At the HSE06@PBE level, a (11-20)-oriented surface of CuPt-ordered GaP0.5As0.5 (4.0 Å film) shows an ionization potential of 5.83 eV.

At the HSE06@PBE level, a (010)-oriented surface of orthorhombic Ge2N2O [Cmc21] (5.8 Å film) shows an ionization potential of 7.26 eV.

According to rev-vdW-DF2, a (100)-oriented surface of monoclinic PtNiSiGe [P21] (10.8 Å film) (remark: doubtful: it includes the strain energy of another functional's geometry) has a surface energy σ of 1.80 J/m^2.

According to r2SCAN meta-GGA, Pb substituting for Al in ScAlO3 [R3c] (25% Pb) has a computed widest band gap in the vicinity of the Fermi level of 2.536 eV and a computed HOMO-LUMO gap of 0.357 eV.

According to BLYP, monoclinic ordered Sn0.25Ge0.5Si0.25O2 [Pm] (remark: doubtful: it includes the strain energy of another functional's geometry) has an alloy formation enthalpy from the P2/m parent compounds Ge3SiO8 and Sn3SiO8 of 26.66 meV/atom.

At the DFT (PBEsol) level, a (110)-oriented surface of zincblende Si0.5Ge0.5 (5.9 Å film, hydrogen-capped) shows an ionization potential of 4.67 eV.

At the SevenNet-0 (machine-learned potential) level, orthorhombic ordered Sn0.5Si0.5O2 [Pmmm] shows a V/N of 10.4 Å³ per atom.

At the PBE+D3(BJ) level, a nanosheet of orthorhombic tin zinc oxide Sn3ZnO4 [Pmm2] (2 layers) shows an orientationally averaged effective hole mass (harmonic average) of 0.739 m_e.

At the DFT-LDA level, trigonal PtNi2Cu2Al5 intermetallic [P3m1] shows a cell parameter a of 3.973 Å, a lattice parameter c of 10.05 Å, a calculated density of 6.946 g/cm^3, a mean NN distance of 2.406 Å and a closest atom–atom distance of 2.333 Å.

According to PBE+D3(BJ), a neutral Te monovacancy (V_Te) (site 2 of 2) in monoclinic ordered MoS0.75Se0.75Te0.5 [Pm] (24-atom cell, from the pure elements) has a ΔEf of 1.96 eV.

At the DFT (PBEsol) level, a (100)-oriented surface of monoclinic ordered Mg0.6Zn0.4O [C2/m] (4.3 Å film) shows an electron affinity of 4.08 eV.

At the DFT (PBE) level, a (110)-oriented surface of cubic molybdenum nickel silicide MoNiSi [F-43m] (7.9 Å film) shows a D(E) averaged from about 0.2 eV below to about 0.2 eV above EF of 1.067 states/eV per atom, an electron spin polarization in an energy window around EF of 35.00 % and a maximum site-projected spin moment of 0.771 Bohr magnetons.